Computed values

Calculations on TlTbSe$_{2}$ (space group R$\bar{3}$m, no. 166) (T = 300 K) with r²SCAN+rVV10 yield a frequency below which heat is carried (50%) of 37 cm-1 and a frequency below which heat is carried (90%) of 143 cm-1. With HSE06 + spin-orbit coupling, we obtain for positive charge carriers (holes) in anti-K2NiF4-type K$_{4}$OBr$_{2}$ a highest power factor over relaxation time (300 K) of 26 ×10¹⁰ W/(m K² s), a highest power factor over relaxation time (600 K) of 46 ×10¹⁰ W/(m K² s) and a highest power factor over relaxation time (900 K) of 56 ×10¹⁰ W/(m K² s).